Calculated properties

Q: What does r2SCAN shifted to the HSE06 gap give for Rb2Zn3PuF12 in R-3m?
A: The refractive index at long wavelengths is 1.52, the electronic permittivity is 2.32, the refractive index at 589 nm is 1.54, the birefringence at long wavelengths is 0.021, the birefringence at 589 nm is 0.022 and the Abbe number is 54.

Task: estimate the r²SCAN result for V2RhPd in P4/mmm.
Answer: absorption of a small sphere in water (400 to 700 nm) 9.6 μm²/μm³ and absorption of a small sphere in water (700 to 1350 nm) 3.6 μm²/μm³

Q: What does r²SCAN give for CaLaNiCu in No. 38?
A: The states at the Fermi level is 0.77 per eV per atom.

Q: What does r²SCAN give for Cu2ZrTeSeS in No. 12?
A: The electron mass (along b) is 0.19 m_e, the electron mass (at 29° from the normal to the ab plane) is 0.64 m_e and the electron mass (at 11° from [10−1]) is 2.4 m_e.

Task: estimate the r²SCAN result for Ba2HoNbO6 in Fm-3m.
Answer: bulk modulus 153 GPa

Q: What does r²SCAN give for ScHfFe2Al4 in No. 6?
A: The calculated band gap with spin-orbit coupling is 0.00 eV.

Q: What does r²SCAN give for Mg3CuZn2 in No. 63?
A: The electrons per atom (filled shells, Cu 3d) is 9.8, the band centre from the Fermi level (filled shells, Cu 3d) is -3.42 eV, the electrons per atom (filled shells, Zn 3d) is 10 and the band centre from the Fermi level (filled shells, Zn 3d) is -7.62 eV.

Q: What does r²SCAN give for Ag3Au2Ga in No. 25?
A: The states at the Fermi level per eV per atom of its element (Ag 4d) is 0.038, the states at the Fermi level per eV per atom of its element (Au 5d) is 0.083, the states at the Fermi level per eV per atom of its element (Ga 4s) is 0.12 and the states at the Fermi level per eV per atom of its element (Ga 4p) is 0.34.

Q: What does r2SCAN+rVV10 give for Cs3La3US8 in R-3m?
A: The site moments (U) is 1.89 μB.

Q: What does r²SCAN give for Sc6Ni2In in No. 71?
A: The interband ε2 (0.5 eV) is 48, the interband ε2 (0.75 eV) is 39, the interband ε2 (1 eV) is 41, the interband ε2 (1.25 eV) is 35, the interband ε2 (1.5 eV) is 26 and the interband ε2 (2 eV) is 17.

Task: estimate the r²SCAN result for Ti2NiZn in No. 51.
Answer: states at the Fermi level per eV per atom of its element (Ti 3d) 0.73, states at the Fermi level per eV per atom of its element (Ni 3d) 0.56 and states at the Fermi level per eV per atom of its element (Zn 3d) 0.008

Task: estimate the r²SCAN result for Ti9ZnGa2 in No. 123.
Answer: states at the Fermi level 0.88 per eV per atom